Task: estimate the HSE06 result for orthorhombic Ga2InLaZn (space group Imm2).
Answer: volume per atom 21.7 Å³ per atom

Q: What does PBEsol give for rhombohedral AsKLi2 (space group R-3m)?
A: The conduction-band effective mass is 0.17 m₀.

Task: estimate the r2SCAN+D3(BJ) result for monoclinic In5P4Sb (space group Cm).
Answer: conduction-band effective mass 0.06 m₀

Q: What does mTASK give for monoclinic BiNa2Se2Te2Y (space group P2/m)?
A: The hole effective mass mh* harmonically averaged over directions is 0.666 m₀.